Computed values

Calculations on LiPt4Au2Cd (Pmmm) (+2.4% biaxial strain in the (001) plane) with LDA (remark: doubtful) yield a strain-induced change in total energy of 10.56 meV atom⁻¹.